Q: What does DFT (r2SCAN) give for RhNi5MnTa (Pmmm, no. 47) (uniaxial strain ε = -1.6% along [010])?
A: The calculated band gap is 0.0 eV.

Q: What does evGW0@r²SCAN give for KHS (Pmc2_1, no. 26)?
A: The calculated band gap is 6.1 eV.

Task: estimate the sX-LDA result for BiLi2RbCs3As (P3m1, no. 156) (remark: doubtful: the gap is so narrow that the bands may be crossed or inverted).
Answer: calculated band gap 0.1 eV

Q: What does DFT (LDA) give for orthorhombic ZnSiN2 (Pna2_1, no. 33)?
A: The calculated band gap is 3.4 eV.

Q: What does hybrid DFT (HSE06) give for Cr3Al4Ga4 (Cm)?
A: The calculated band gap is 0.0 eV.

Task: estimate the GAM result for SnIn2S (I-42d, no. 122) (+4.5% (001) biaxial strain, out-of-plane dimension fixed).
Answer: calculated band gap 0.0 eV

Q: What does PBEsol+DMFT give for Al5Zn2Ti (C2/m, no. 12) (ε_biax = +1% in the (010) plane)?
A: The calculated band gap is 0.0 eV.

Task: estimate the PBE0 result for Pt3SnS8 (C2/m, no. 12) (ε_biax = +1.2% in the (100) plane).
Answer: calculated band gap 2.0 eV

Q: What does GLLB-SC give for ordered In0.5Ga0.5P0.5As0.5 (Pmm2, no. 25) (ε_biax = -0.8% in the (001) plane)?
A: The calculated band gap is 0.9 eV.

Q: What does HSE06+D3(BJ) give for Mo3ReS8 (Imm2, no. 44)?
A: The calculated band gap is 0.0 eV.

Task: estimate the GW (G0W0 from HSE06) result for ZrHf2SiC4 (P3m1, no. 156) (P3m1 atomic arrangement with 20% mixed pairs).
Answer: calculated band gap 1.8 eV

Q: What does TASK give for AuFeZr2 (Pmc2_1, no. 26)?
A: The calculated band gap is 0.0 eV.

Task: estimate the DFT (r2SCAN) result for NiF3 (Pm-3m, no. 221).
Answer: calculated band gap 0.0 eV

Task: estimate the r²SCAN+SOC result for SnY4PTe2 (Cmmm, no. 65) (P2/m atomic arrangement with 62% mixed pairs).
Answer: calculated band gap 0.0 eV

Task: estimate the hybrid DFT (HSE06) result for LiNa2SbS4 (C2, no. 5) (remark: doubtful: the cells may differ in a second way, such as a distortion that only some of them made, so their differences needn't come from the stated change).
Answer: calculated band gap 2.2 eV

Q: What does PBEsol+DMFT give for low-temperature orthorhombic CuLa2O4 (uniaxial strain ε = +3% along [010])?
A: The calculated band gap is 0.6 eV.

Q: What does hybrid DFT (HSE06) give for UKCsBr6 (F-43m, no. 216) (remark: doubtful)?
A: The calculated band gap is 0.0 eV.

Task: estimate the hybrid DFT (HSE06) result for InPd3NiSb (P3m1, no. 156).
Answer: calculated band gap 0.0 eV

Q: What does TPSS give for Pb4CdS4Se (R3m, no. 160)?
A: The calculated band gap is 0.6 eV.

Task: estimate the hybrid DFT (HSE06) result for VNa2KO4 (I-42m, no. 121).
Answer: calculated band gap 5.6 eV

Task: estimate the SCAN0 result for TlGaSSe (P63mc) (+1.2% uniaxial strain along [11-20]).
Answer: calculated band gap 1.7 eV

Q: What does DFT (r2SCAN) give for Mn2N (P4_2/mnm, no. 136)?
A: The calculated band gap is 0.0 eV.

Q: What does DFT-PBEsol give for CoPtNi3Al3 (Amm2) (+1.5% biaxial strain in the (010) plane)?
A: The calculated band gap is 0.0 eV.

Q: What does hybrid DFT (HSE06) give for ordered PbS0.25Se0.5Te0.25 (P4mm, no. 99)?
A: The calculated band gap is 0.6 eV.

Q: What does r²SCAN+rVV10 give for SnCu3CdMg (P6_3mc, no. 186)?
A: The calculated band gap is 0.0 eV.

Q: What does SCAN+rVV10 give for Sn2CuSb3 (Cm, no. 8)?
A: The calculated band gap is 0.0 eV.

Task: estimate the AM05 result for ordered HgTe0.5S0.5 (P1, no. 1) (uniaxial ε_[100] = +3.6%, ε⊥ = 0).
Answer: calculated band gap 0.9 eV

Q: What does B1WC give for C16H14IN3S2 (P1, no. 1) (at a pressure of 4.5 GPa)?
A: The calculated band gap is 3.4 eV.

Q: What does HSE06+D3 give for C3H3BrN2O3 (P2_1/m, no. 11) (at a pressure of 6 GPa)?
A: The calculated band gap is 3.8 eV.

Q: What does HSEsol give for Co2C (Pbcn, no. 60)?
A: The calculated band gap is 0.0 eV.

Q: What does DFT (r2SCAN) give for Ni7PtMnFe3 (Pmmm, no. 47)?
A: The calculated band gap is 0.0 eV.

Q: What does hybrid DFT (HSE06) give for Ru2V2Ti2ScZr (P-4m2, no. 115)?
A: The calculated band gap is 0.0 eV.